Q: What does an optimally tuned hybrid (PBE-based) give for strontium iodide (SrI2) [P-3m1]?
A: The tuned fraction of short-range exact exchange is 50.6 % and the mean-square spread of the Wannier orbital chosen for optimal tuning is 2.38 Å².

Task: estimate the DFT (r2SCAN) result for Eu2SbAs [R-3m].
Answer: E_form -1.20 eV/atom

Task: estimate the r2SCAN+U result for Y2CuFeO6 [P2_1/c].
Answer: E_form -2.62 eV/atom

Task: estimate the r2SCAN+U result for FeSnO2F2 [Cmmm].
Answer: magnetization M 0.00 μB/atom